DFT results

CH adsorbate on Al/Cu-terminated θ-phase CuAl₂(101); optB88-vdW//rev-vdW-DF2 (remark: the same calculation in rev-vdW-DF2 missed its lab check); formation energy with CH₄(g) and H₂(g) as reference states 1.58 eV